First-principles data

| crystal | space group | method | remark | formation enthalpy [eV per atom] |
|---|---|---|---|---|
| monoclinic HfTi2Se6 | C2/m, #12 | r²SCAN-L | doubtful: it includes the strain energy of another functional's geometry | -1.3 |
| ZrTiN2H2 | P4mm | RPA@r²SCAN | - | -0.7 |
| rhombohedral Sn5Ge2Si3 | R3m, #160 | DFT-LDA | - | 0.1 |
| tetragonal Ti2Ta2AgCu5 | P4mm, #99 | r²SCAN+rVV10 | doubtful: it includes the strain energy of another functional's geometry | 0.0 |